Computed values

PBE0-D3(BJ)/SMD//B3LYP-D4 predicts that the aqueous reaction SiF3(SiH3) + S(O)2(OH)(OOH) → SiF3(OSiH3) + H2SO4 (undissociated molecules at 1 mol/L in pure water, no explicit solvent) (remark: checked against only a few measurements) has a ΔG_rxn at 25 °C of -532.5 kJ mol⁻¹.

ωB97M-V/C-PCM//B3LYP-D4 predicts that the reaction of H2O with Si(OH)3(CH2SiF3) in water to give Si(OH)3(CH3) and SiF3(OH) (in pure water, 1 M undissociated molecules, continuum solvation only) (remark: checked against only a few measurements) has a ΔG_rxn at 25 °C of -90.2 kJ mol⁻¹.

r2SCAN-D4/SMD//B3LYP-D4 gives the aqueous reaction HCl + HfF3(NH2) → NH3 + HfF3Cl (undissociated molecules at 1 mol/L in pure water, no explicit solvent) (remark: checked against only a few measurements) a ΔG_rxn at 25 °C of -89.7 kJ mol⁻¹.

ωB97M-V/C-PCM//B3LYP-D4 gives the aq. reaction forming Hf(OH)3(NH2) plus HfF(OH)3 from HF plus Hf(OH)3(NHHf(OH)3) (in pure water, 1 M undissociated molecules, continuum solvation only) (remark: checked against only a few measurements) a ΔG_rxn at 25 °C of -116.0 kJ mol⁻¹.

PBE0-D3(BJ)/SMD//B3LYP-D4 predicts that H2O2 + Sc(OH)2(NHScF(OH)(H2O))(H2O) = ScF(OH)(OOH)(H2O) + Sc(OH)2(NH2)(H2O) (aqueous, left to right) (in pure water, 1 M undissociated molecules, continuum solvation only) (remark: checked against only a few measurements) has a ΔG_rxn at 25 °C of -55.6 kJ mol⁻¹.

PBE0-D3(BJ)/SMD//B3LYP-D4 predicts that the reaction of Si(OH)2(NH2)(OSiH3) with H2O2 in water to give Si(OH)2(NH2)(OOH) and SiH3(OH) (in pure water, 1 M undissociated molecules, continuum solvation only) (remark: checked against only a few measurements) has a ΔG_rxn at 25 °C of 27.0 kJ mol⁻¹.

ωB97M-V/C-PCM//B3LYP-D4 predicts that the solution-phase reaction CH3C(O)OOH + Si(OH)3(Si(GeH3)2(SiH3)) → CH3COOH + Si(OH)3(OSi(GeH3)2(SiH3)) (solvent: water) (in pure water, 1 M undissociated molecules, continuum solvation only) (remark: checked against only a few measurements) has a ΔG_rxn at 25 °C of -512.1 kJ mol⁻¹.

ωB97M-V/SMD//B3LYP-D4 gives H2O + Al(OH)2(OAlCl2(H2O))(H2O) = AlCl2(OH)(H2O) + Al(OH)3(H2O) (aqueous, left to right) (in pure water, 1 M undissociated molecules, continuum solvation only) (remark: checked against only a few measurements) a ΔG_rxn at 25 °C of 37.5 kJ mol⁻¹ and a ΔE_rxn (electronic) of 65.6 kJ mol⁻¹.

r2SCAN-D4/SMD//B3LYP-D4 gives the reaction of H2O2 with Ge(GeH3)3(OGeH3) in water to give H2O and Ge(GeH3)2(OGeH3)2 (in pure water, 1 M undissociated molecules, continuum solvation only) (remark: checked against only a few measurements) a ΔG_rxn at 25 °C of -359.0 kJ mol⁻¹.

ωB97M-V/SMD//B3LYP-D4 gives HCl + Al(OH)2(NHAlF2(H2O))(H2O) = Al(OH)2(NH2)(H2O) + AlF2Cl(H2O) (aqueous, left to right) (in pure water, 1 M undissociated molecules, continuum solvation only) (remark: checked against only a few measurements) a ΔG_rxn at 25 °C of -60.8 kJ mol⁻¹ and a ΔE_rxn (electronic) of -55.6 kJ mol⁻¹.

r2SCAN-D4/SMD//B3LYP-D4 gives the reaction of H3PO4 with Hf(OH)3(NHHfF3) in water to give P(O)(OH)2(OHfF3) and Hf(OH)3(NH2) (in pure water, 1 M undissociated molecules, continuum solvation only) (remark: checked against only a few measurements) a ΔG_rxn at 25 °C of -63.0 kJ mol⁻¹.

ωB97M-V/SMD//B3LYP-D4 predicts that the reaction of Br2 with Ge(OH)2(GeH3)2 in water to give GeH3Br and GeBr(OH)2(GeH3) (in pure water, 1 M undissociated molecules, continuum solvation only) (remark: checked against only a few measurements) has a ΔG_rxn at 25 °C of -253.8 kJ mol⁻¹ and a ΔE_rxn (electronic) of -254.9 kJ mol⁻¹.

PBE0-D3(BJ)/SMD//B3LYP-D4 predicts that the reaction of HOCl with SiH2(OH)(SiH3) in water to give HCl and SiH2(OH)(OSiH3) (in pure water, 1 M undissociated molecules, continuum solvation only) (remark: checked against only a few measurements) has a ΔG_rxn at 25 °C of -426.9 kJ mol⁻¹.

ωB97M-V/C-PCM//B3LYP-D4 predicts that the reaction of H2O2 with Si(OH)3(SbH2) in water to give H2O and Si(OH)3(OSbH2) (in pure water, 1 M undissociated molecules, continuum solvation only) (remark: checked against only a few measurements) has a ΔG_rxn at 25 °C of -425.6 kJ mol⁻¹.